First-principles data

Compound & Space group & System & Functional & Density of states within about 0.4 eV of the Fermi energy [states/eV per atom] \\
\hline
Pt₂CuAl & P4/mmm, #123 & indium on the copper site, substitution level 1/8 & DFT-LDA & 0.220 \\
Ag₃Cu₂Al₂ & R3m, #160 & rhodium on the copper site (next to 6 Ag and 6 Cu), substitution level 1/8 & DFT (PBEsol) & 0.322 \\